At the HSE06 on r2SCAN geometries level, an In atom (bonded to 5 O; 3.29 Å from the defect) at an O vacancy holding one H (charge -1; as H on metal; the missing O was bonded to 1 In, 1 Ga and 1 Zn; nearest metals In at 1.8 Å, Zn at 1.9 Å, Ga at 2.1 Å, In at 2.7 Å and In at 3.5 Å) in non-crystalline InGaZnO$_4$ (remark: such values missed their lab check, which had only other elements; a learned potential made the glass; it may ionize in a larger cell; metals trap two of the electrons, and in HSE06 such forms are almost never as stable as charge +1) shows a C_Q (e²qQ/h) of ¹¹⁵In of -184 MHz.